Crystal & Theory & First moment of the normalized niobium partial phonon density of states [cm⁻¹] & First moment of the normalized nitrogen partial phonon density of states [cm⁻¹] \\
\hline
gamma-Nb4N3 & r²SCAN & 178 & 521 \\